PBEsol gives rhombohedral VW3C2N2 [R-3m] a bulk modulus B_0 of 371 GPa.